DFT results

Ba15Ti24SnO64 (barium titanium tin oxide) (space group Cm) | r2SCAN meta-GGA | magnetic moment: 0.00 μ_B/atom
Ga2BiP (gallium bismuth phosphide) (space group I-42d) | r2SCAN meta-GGA | magnetic moment: 0.00 μ_B/atom
Cu8Ga7SbO16 (space group C2/m) | r2SCANh | magnetic moment: 0.00 μ_B/atom
Ti47ReIn16 (space group Cm) | DFT (PBEsol) | magnetic moment: 0.00 μ_B/atom
Ag8Al7TaO16 (silver aluminum tantalum oxide) (space group P-3m1) | r2SCAN meta-GGA | magnetic moment: 0.00 μ_B/atom
YMg4Pd (space group Cmcm) | r2SCAN+rVV10 | magnetic moment: 0.00 μ_B/atom
Cs2NiSb2 (cesium nickel antimonide) (space group Cmcm) | r2SCAN meta-GGA | magnetic moment: 0.00 μ_B/atom
MnCoCuGe2 (space group Pmma) | r2SCAN meta-GGA | magnetic moment: 0.00 μ_B/atom
alpha-Sr2VO4 (space group I4/mmm) | r2SCAN+U | magnetic moment: 0.00 μ_B/atom
L12 Cu3Al | r2SCAN meta-GGA | magnetic moment: 0.00 μ_B/atom
Bi4Ta2O11 (bismuth tantalum oxide) (space group P-1) | HSE06 hybrid DFT | magnetic moment: 0.00 μ_B/atom
HgBeTe2 (mercury beryllium telluride) (space group I-42d) | HSEsol | magnetic moment: 0.00 μ_B/atom
Sb4S3 (space group R-3m) | rev-vdW-DF2 | magnetic moment: 0.00 μ_B/atom
Ce-Ni-Sn compound CeNi2Sn2 (space group P4/nmm) | r2SCAN meta-GGA | magnetic moment: 0.00 μ_B/atom
Pb3TeO6 (space group C2/c) | r2SCAN+rVV10 | magnetic moment: 0.00 μ_B/atom
HoAgSe2 (holmium silver selenide) (space group P2_12_12_1) | r2SCAN+rVV10 (remark: 4f moments left out) | magnetic moment: 0.00 μ_B/atom